Q: What does HSE06-D3(BJ)//r2SCAN+rVV10 give for the reaction Ru(PhEt)(Et-chd) → Ru(PhEt)* + Et-chd (Ru(PhEt)(Et-chd) = (1-ethyl-1,4-cyclohexadiene)(ethylbenzene)ruthenium) on bare amorphous HfO₂ substrate (cell footprint 1.19 nm²) (remark: r2SCAN+rVV10 missed its lab check on barriers; a lower path may exist; crowded by its periodic images; one patch of a glass that a learned potential made)?
A: The activation barrier (from the adsorbed state) is 1.47 eV and the transition-state energy (relative to the separated reactants) is -0.50 eV.

Q: What does r2SCAN+rVV10 give for the reaction N-H* + Ru(C6H6)(chd) → N-Ru(C6H6)(chd·H)* (Ru(C6H6)(chd) = (benzene)(1,3-cyclohexadiene)ruthenium) on β-Si₃N₄(0001) with surface group densities of 6.0 nm⁻² (OH) and 6.0 nm⁻² (NH) (cell footprint 1.50 nm²) (remark: this method missed its lab check on barriers; a higher saddle may lie on the way; a lower path may exist; a spin crossing wasn't calculated; other bonds change too; the saddle may be that of another motion; the slab has a lower form)?
A: The activation barrier (from the adsorbed state) is 3.00 eV and the transition-state energy (relative to the separated reactants) is 2.23 eV.

Q: What does rev-vdW-DF2//r2SCAN+rVV10 give for the reaction F* + MoOCl4 → Cl* + MoOFCl3 on (111)-oriented TiN terminated by a full monolayer of fluorine instead of the next plane of nitrogen (cell footprint 0.93 nm²) (remark: r2SCAN+rVV10 missed its lab check on barriers; a lower path may exist; a structure isn't fully relaxed; includes a rearrangement of the surface; its electronic state is in doubt; other bonds change too; the path was followed in a higher electronic state; the saddle may be that of another motion)?
A: The activation barrier (from the adsorbed state) is 0.43 eV.